First-principles data

| formula | symmetry | functional | calculated energy gap [eV] |
|---|---|---|---|
| Mg7CaO8 | P3m1 | r²SCAN0+SOC | 6.19 |